Calculated properties

Task: estimate the LAK result for MnCoCaGe2 in I-4m2 (remark: doubtful: it includes the strain energy of another functional's geometry).
Answer: E_f -0.3 eV per atom

Task: estimate the DFT (r2SCAN) result for Au3Y2Ca in P4/mmm.
Answer: a-axis lattice constant 3.591 Å, lattice constant c 10.84 Å, density ρ 9.610 g/cm^3, mean NN distance 3.072 Å and average bond length from Au to its 13 closest atoms 3.285 Å